DFT results

SnGeSiN4 (#6) was studied in GGA-PBEsol, where its minimum first-shell distance around Si equals 1.723 Å and its maximum first-shell bond length around silicon equals 1.811 Å. Within GGA-PBEsol, Ni4YLuSi4 (#12) is found to have a minimum first-shell distance around Si of 2.257 Å and a maximum first-shell bond length around silicon of 2.378 Å. Within rev-vdW-DF2, PbSi2S (#8) is found to have a minimum first-shell distance around Si of 2.183 Å and a maximum first-shell bond length around silicon of 2.869 Å. Within r²SCAN, SnGeSi4 (#8) is found to have a minimum first-shell distance around Si of 2.317 Å and a maximum first-shell bond length around silicon of 2.604 Å. Within GGA-PBE, HfTi3Si4 (Pm) is found to have a minimum first-shell distance around Si of 2.412 Å and a maximum first-shell bond length around silicon of 2.856 Å. Sn4GeSi7 (#8) was studied in r²SCAN, where its minimum first-shell distance around Si equals 2.369 Å and its maximum first-shell bond length around silicon equals 2.620 Å. W2GeSi3 (#6) was studied in r²SCAN, where its minimum first-shell distance around Si equals 2.565 Å and its maximum first-shell bond length around silicon equals 2.700 Å. Within GGA-PBEsol, SnSi7C8 (Pm) is found to have a minimum first-shell distance around Si of 1.822 Å and a maximum first-shell bond length around silicon of 1.964 Å. silicon(IV) oxide (SiO2) (#5) was studied in GGA-PBE, where its minimum first-shell distance around Si equals 1.616 Å and its maximum first-shell bond length around silicon equals 1.652 Å. Within GGA-PBEsol, Ti3WSi4 (#6) is found to have a minimum first-shell distance around Si of 2.386 Å and a maximum first-shell bond length around silicon of 2.721 Å. Within GGA-PBE, RhSi (P21/c) is found to have a minimum first-shell distance around Si of 2.426 Å and a maximum first-shell bond length around silicon of 2.802 Å. NbWSi4 (C2/m) was studied in GGA-PBE, where its minimum first-shell distance around Si equals 2.645 Å and its maximum first-shell bond length around silicon equals 2.703 Å.